DFT results

compound  theory  remark  log10 of the forward rate constant in s⁻¹ (200 °C)  log10 of the forward rate constant in s⁻¹ (300 °C)  log10 of the forward rate constant in s⁻¹ (400 °C)  log10 of the backward rate constant in s⁻¹ (300 °C, per site at unit coverages)
cyclo[CH2CH2CH2CH2CH]* → cyclo[CH2CH2CH2CHCH]* + H* on Al/Rh-terminated RhAl(110)  harmonic transition-state theory on optB88-vdW//rev-vdW-DF2  the same calculation in rev-vdW-DF2 missed its lab check on barriers  9.0  9.7  10.2  4.0